hP12-WB2 (10-13) (P63/mmc, no. 194) by DFT-PBEsol → surface energy 2.77 J/m2
TlAg15Ga16Se24S8 (010) (P1, no. 1) by DFT (r2SCAN) → surface energy 0.47 J/m2
BaZnSiO4 (10-10) (P63, no. 173) by DFT (r2SCAN) → surface energy 0.99 J/m2
Sc2ZrO (110) (Cmmm, no. 65) by DFT (r2SCAN) → surface energy 1.60 J/m2